Calculated properties

GFN1-xTB (tight binding) run on wurtzite indium(III) arsenide, +0.75% [1-100]/[11-20] shear strain finished: lowest zone-center optical phonon frequency (negative if imaginary) = 13.90 cm-1
MACE-MPA-0 (machine-learned potential) run on SbAl3N4 in P-43m, cubic finished: lowest zone-center optical phonon frequency (negative if imaginary) = -71.92 cm-1
PBEsol run on InBP2 in P-4m2 finished: lowest zone-center optical phonon frequency (negative if imaginary) = 112.5 cm-1
PBEsol run on Nowotny–Juza lithium zinc phosphide finished: lowest zone-center optical phonon frequency (negative if imaginary) = 236.0 cm-1, mean electronic dielectric constant ε∞ = 9.997, long-wavelength index of refraction (isotropic average) = 3.162, birefringence n∥ − n⊥ relative to the optic axis = 0.000